First-principles data

With r²SCAN+rVV10, we obtain for MgBrCl in P21/m an E_form of -1.96 eV per atom. Calculations on CoGa2S4 in I-42m with r²SCAN yield an E_form of -0.74 eV per atom. Calculations on SrSeO4 in I41/amd with r²SCAN yield an E_form of -1.83 eV per atom. As measured, SrSeO4 (P21/c) has a formation enthalpy of -1143 kJ/mol (298 K). Calculations on CaLa8Co2 in C2/m with r²SCAN yield an E_form of 0.02 eV per atom. Calculations on Mg8Zr in I4/mmm with r²SCAN yield an E_form of 0.04 eV per atom. With r²SCAN, we obtain for La4Ag3Sn in I4/mmm an E_form of -0.42 eV per atom. With r²SCAN, we obtain for Mg4Ir7Ge6 in Im-3m an E_form of -0.48 eV per atom. With r²SCAN+rVV10, we obtain for C12H18O2 in P-1 an E_form of -0.22 eV per atom. Calculations on Cu2Mn2O7 in C2/c with r²SCAN+U yield an E_form of -1.07 eV per atom. Calculations on Cu4SnGe in Cmcm with r²SCAN yield an E_form of 0.03 eV per atom. Calculations on Cu5O4(AsO4)2 in P-1 with r²SCAN yield an E_form of -0.83 eV per atom. With r²SCAN, we obtain for Rb5ThF9 in Cmc21 an E_form of -3.48 eV per atom. Calculations on Pb2As2S5 in P21 with r²SCAN yield an E_form of -0.40 eV per atom. Calculations on ZrTiCu2 in Fm-3m with r²SCAN yield an E_form of -0.10 eV per atom. Calculations on Rb4Au2BiP in Amm2 with r²SCAN+rVV10 yield an E_form of -0.51 eV per atom. With r²SCAN+U, we obtain for yaroshevskite (Cu9V4O18Cl2) an E_form of -1.46 eV per atom.